Formula & Space group & System & Functional & Remark & Surface energy [J/m²] \\
\hline
La4PtO8 & C2/m & (201) surface & r2SCAN+U+rVV10 & - & 0.96 \\
LaFeTeO6 & P312 & (11-22) surface & r²SCAN & - & 1.10 \\
CsMnP & P4/nmm & (0 0 1) face & r2SCAN+rVV10 & - & 0.14 \\
manganese aluminate spinel & - & (2 1 0) face & r2SCAN+U & may be polar & 2.00 \\
CeRu₂CP & Cmcm & (1 1 2) face & r2SCAN+rVV10 & - & 1.72 \\
ScZr3O & Pm-3m & (211) surface & r²SCAN & - & 1.72 \\
SrTh₂As₃ & Immm & (1 0 3) face & r2SCAN+rVV10 & - & 0.89 \\
ZrTaNi₆ & P6̄m2 & (0001) face, spin-restricted & r²SCAN & - & 2.24 \\
Ti₃Sn & Cmcm & (0 1 0) face & r²SCAN & - & 1.52 \\
AgCuIn2Sn2S8 & C2221 & (111) surface & r2SCAN+rVV10 & may be polar & 0.70 \\
SrScBi & I4/mmm & (0 0 1) face & r2SCAN+rVV10 & - & 0.45 \\
RuSb & Pnma & (210) surface & PBEsol & - & 1.55 \\
Lu₅Pb₃ & P6₃/mcm & (101̄0) face & r²SCAN & - & 1.09 \\
SrAg₅ & P6/mmm & (213̄0) face & r²SCAN & - & 0.86 \\
V₂FeSi & Ama2 & (2 1 1) face & r²SCAN & - & 2.48 \\
MoAs (molybdenum monoarsenide) & P6̄m2 & (101̄1) face & r²SCAN & - & 1.60 \\